{"formula": "Fe-Pt-Pd compound FePt4Pd4", "sg": "I4/mmm", "xc": "r2SCAN meta-GGA", "magnetic moment [μB/atom]": 0.72}
{"formula": "tantalum vanadium oxide Ta2VO6", "sg": "C2/m", "xc": "TM", "magnetic moment [μB/atom]": 0.33}
{"formula": "σ-Ni2P2O7", "sg": "P21/c", "case": "(010) surface, 14.7 Å film", "xc": "HSE06 hybrid DFT", "remark": "not the ground state", "magnetic moment [μB/atom]": 0.36}
{"formula": "Pd3NiCu2", "sg": "P4/mmm", "case": "(110) surface, 6.2 Å film", "xc": "DFT (PBEsol)", "magnetic moment [μB/atom]": 0.26}
{"formula": "VCrGe2O8", "sg": "Imm2", "xc": "optB88-vdW+U", "magnetic moment [μB/atom]": 0.25}
{"formula": "CuCoAl", "sg": "P-62m", "xc": "mBEEF", "magnetic moment [μB/atom]": 0.32}
{"formula": "Co4Ni", "sg": "I4/m", "xc": "rev-vdW-DF2", "magnetic moment [μB/atom]": 1.41}
{"formula": "Mn-Co-Zn compound Mn2CoZn", "sg": "F-43m", "case": "(110) surface plane, slab thickness = 8.0 Å", "xc": "DFT (PBEsol)", "remark": "doubtful: the cells may be in different spin or electronic states, so their differences needn't come from the stated change", "magnetic moment [μB/atom]": 0.90}
{"formula": "europium cadmium antimonide EuCd2Sb2", "sg": "P-3m1", "case": "(0001) surface plane, slab thickness = 14.9 Å", "xc": "HSE06 hybrid DFT", "magnetic moment [μB/atom]": 1.40}
{"formula": "Mo-Ru compound MoRu6", "case": "(001)-cut slab, ~12 Å slab cut parallel to {210} of the cubic parent structure, with Co occupying the outermost Ru sites", "xc": "DFT-LDA", "magnetic moment [μB/atom]": 0.16}
{"formula": "HfTiV2O8", "sg": "Pm", "xc": "HSE06 hybrid DFT", "magnetic moment [μB/atom]": 0.17}
{"formula": "Mg2CuAs2O8", "sg": "P-1", "xc": "PBEsol+SOC", "magnetic moment [μB/atom]": 0.08}